DFT results

PBEsol+DMFT run on V3HfCN3 (I4mm), on the lattice of Ti3HfCN3 finished: max. long-lived d moment (PM state) = 0.825 Bohr magnetons, largest instantaneous d-electron local moment = 1.903 Bohr magnetons, ratio of the quasiparticle effective mass to the band mass = 2.164
PBEsol+DMFT run on LaCoBN (P4/nmm) finished: max. long-lived d moment (PM state) = 0.099 Bohr magnetons, largest instantaneous d-electron local moment = 1.407 Bohr magnetons, ratio of the quasiparticle effective mass to the band mass = 1.209
PBEsol+DMFT run on WMoIrPt (Pmmm) finished: max. long-lived d moment (PM state) = 0.137 Bohr magnetons, largest instantaneous d-electron local moment = 1.743 Bohr magnetons, ratio of the quasiparticle effective mass to the band mass = 1.071
PBEsol+DMFT run on HfTaWMo (Pm), in the unit cell of TiTaWMo finished: max. long-lived d moment (PM state) = 0.068 Bohr magnetons, largest instantaneous d-electron local moment = 1.733 Bohr magnetons, ratio of the quasiparticle effective mass to the band mass = 1.023
PBEsol+DMFT run on K₂BiRuO₆ (Fm3̄m) finished: max. long-lived d moment (PM state) = 1.347 Bohr magnetons, largest instantaneous d-electron local moment = 2.056 Bohr magnetons
PBEsol+DMFT run on α-Ti (P6₃/mmc), [0001] axis strained uniaxially by -2% finished: max. long-lived d moment (PM state) = 0.125 Bohr magnetons, largest instantaneous d-electron local moment = 1.675 Bohr magnetons, ratio of the quasiparticle effective mass to the band mass = 1.202
PBEsol+DMFT run on TiGeO₄ (I4₁/a) finished: max. long-lived d moment (PM state) = 0.036 Bohr magnetons, largest instantaneous d-electron local moment = 1.154 Bohr magnetons
PBEsol+DMFT run on AuCrS₂ (R3̄m), ε_biax = +2% in the (101̄0) plane finished: max. long-lived d moment (PM state) = 3.136 Bohr magnetons, largest instantaneous d-electron local moment = 3.342 Bohr magnetons
PBEsol+DMFT run on HfV3N4 (Pmm2) finished: max. long-lived d moment (PM state) = 0.554 Bohr magnetons, largest instantaneous d-electron local moment = 1.753 Bohr magnetons, ratio of the quasiparticle effective mass to the band mass = 1.493
PBEsol+DMFT run on FeIn (Cmmm) finished: max. long-lived d moment (PM state) = 2.007 Bohr magnetons, largest instantaneous d-electron local moment = 2.433 Bohr magnetons
PBEsol+DMFT run on CsTiO₆I (P312), ε_biax = -3% in the (0001) plane finished: max. long-lived d moment (PM state) = 0.000 Bohr magnetons, largest instantaneous d-electron local moment = 1.156 Bohr magnetons
PBEsol+DMFT run on CuV2O6 (P-1), +1% uniaxial strain along [001] finished: max. long-lived d moment (PM state) = 0.806 Bohr magnetons, largest instantaneous d-electron local moment = 0.934 Bohr magnetons